Calculated properties

With MACE-MPA-0 (machine-learned potential), we obtain for Ca5Pt4 in C2/m a volume of 24.3 Å³/atom.
Calculations on AsBr2ClSr3 in P4/mmm ((001) plane strained biaxially by +1%, remaining dimensions unchanged) with LAK yield a hole mass (harmonic mean over directions) of 0.458 m_e, an energy relative to the unstrained cell of 1.643 meV/atom and a mean in-plane stress, positive in tension of 0.899 GPa.